Calculated properties

## Ta3VCo2 (Fmm2), +1.5% uniaxial strain along [001]
HSE06 results
calculated Eg: 0.00 eV

## Ba3Cr2O8 (R-3m), +0.75% biaxial strain in the (10-10) plane
MS-PBEl results
net magnetization: 0.15 μ_B/atom

## ZrPt₅Ag₂ (I4/mmm), on the lattice of ZrPt5Cu2
r2SCAN results
mean density of states in a window of roughly ±0.2 eV centred on EF: 0.442 states/eV per atom
Hill-averaged shear modulus GH: 90.79 GPa
isotropic Young's modulus in the Voigt–Reuss–Hill (VRH) scheme: 248.1 GPa
c11: 413.6 GPa
c12: 202.6 GPa
c13: 299.0 GPa

## SnGe₃Si₆ (Imm2), +1.5% shear strain between [001] and [010]
GFN1-xTB (tight binding) results
remark: doubtful: the gap is so narrow that the bands may be crossed or inverted
calculated Eg^dir: 0.133 eV

## In₂PbCl₂Br₂ (C2/m)
MS1 results
remark: doubtful: it includes the strain energy of another functional's geometry
formation energy: -0.83 eV/atom

## V₇Ni (Im-3m)
HSE06 results
min. optical phonon freq. at Γ (imag. as negative): 113.1 cm^-1

## InAl₃P₂As₂ (Cmm2)
HSE06 results
crystal density: 3.707 g/cc
nearest-neighbor distance averaged over all atoms: 2.427 Å
a: 8.011 Å
length of lattice vector b: 8.033 Å
unit-cell edge length c: 5.675 Å
In-site bond length averaged over the 4 nearest neighbours: 2.561 Å

## FeTi2Si2 (P4/mbm), +1.5% biaxial strain in the (100) plane, other dimensions held
PBEsol+DMFT results
largest persistent d-electron local moment in the paramagnet: 0.760 μ_B
max. instantaneous d moment: 1.835 μ_B
quasiparticle mass enhancement: 1.940

## C₁₀H₆F₂AuI₄N₂ (P-1)
rev-vdW-DF2 results
remark: doubtful: it includes the strain energy of another functional's geometry
formation energy: -0.05 eV/atom

## Y₃Ni₂Zn₃ (P-62m)
MACE-MPA-0 (machine-learned potential) results
c44: 40.32 GPa
polycrystalline Poisson's ratio ν (Hill average): 0.328
longitudinal wave velocity of the polycrystalline aggregate: 4.137 km/s
aggregate shear-wave velocity VS: 2.093 km/s
Debye temperature (elastic): 258.4 K

## hcp Co (P63/mmc), -0.8% uniaxial strain along [1-100]
PBEsol results
a: 2.439 Å
unit-cell edge length c: 3.966 Å
crystal density: 9.522 g/cc
nearest-neighbor distance averaged over all atoms: 2.434 Å
minimum first-shell distance around Co: 2.434 Å
d_max from Co to its first coordination shell: 2.460 Å
expt.: unstrained Co (hcp, P63/mmc): a = 2.51, c = 4.068 Å (298 K); unstrained Co (α, hexagonal, P63/mmc): density = 8.9 g/cm³

## α-O (C2/m), at 1.5 GPa
PBEsol+SOC results
highest spin magnetic moment among all atomic sites: 0.807 μ_B
highest atom-resolved orbital moment mL in absolute value: 0.001 μ_B

## ScHfBi (P4/nmm)
r2SCAN results
formation energy: -0.49 eV/atom

## TaZnAl₂ (P4/mmm)
vdW-DF3-opt2 results
formation energy: -0.16 eV/atom

## Ga₅Al₃TeSe₇ (P3m1), -2.25% biaxial strain in the (0001) plane, other dimensions held
r²SCAN+D3(BJ) results
mh* (harmonic average over directions): 0.268 m0
strain energy: 11.03 meV atom⁻¹
direction-averaged in-plane stress σip (positive for tension): -3.141 GPa

## Ta₂MoCo₆Al₃ (P4/mmm)
r2SCAN results
remark: doubtful: it includes the strain energy of another functional's geometry
formation energy: -0.25 eV/atom

## 1T-ZrTe₂ (P-3m1), +2.4% shear strain between [11-20] and [1-100]
r²SCAN+D3(BJ) results
nearest-neighbor distance averaged over all atoms: 2.893 Å
minimum first-shell distance around Zr: 2.893 Å
d_max from Zr to its first coordination shell: 2.912 Å

## Hf2MnCo3 (R-3m), -1.5% biaxial strain in the (0001) plane
LDA results
mean density of states in a window of roughly ±0.2 eV centred on EF: 1.099 states/eV per atom
spin polarisation of the electronic states near the Fermi level: 4.63 %
highest spin magnetic moment among all atomic sites: 1.223 μ_B

## ScMn₂B₆ (Immm), spins ferromagnetic
r2SCAN results
net magnetization: 0.31 μ_B/atom

## Ba₂InBiO₆ (P4/mmm), P4/mmm order with 67% unlike pairs
PBEsol results
mean atomic volume: 15.1 Å3/atom

## BaSrAl₄O₈ (P-31m)
r2SCAN results
conduction-band effective mass: 0.41 m0

## WPtCu (I4mm)
OFR2 results
reflectance (589 nm): 50.85 %
refractive index at 589 nm: 3.387
absorption index k at 589 nm: 2.885
refractive index at 193 nm: 1.451
absorption index k at 193 nm: 2.429

## C6H3Br3 (C2/c)
LDA results
remark: doubtful
conduction-band effective mass: 1.13 m0

## ZrPtNi3Pd (Cm), Cm order with 42% unlike pairs
HSE06 results
calculated Eg: 0.00 eV